Simulation summary

* SrPb6Cu2S8 in C222, no. 21: r2SCAN magnetic moment 0.0 μ_B/atom
* IrSbTe in Pmn21, no. 31: r2SCAN+rVV10 magnetic moment 0.0 μ_B/atom
* Hf9PdZn3Pb in Amm2, no. 38: r2SCAN+rVV10 magnetic moment 0.0 μ_B/atom
* Ba4Mn3Cr(SO4)8 in C2, no. 5: r2SCAN+U (remark: the magnetic order is undecided) magnetic moment 0.0 μ_B/atom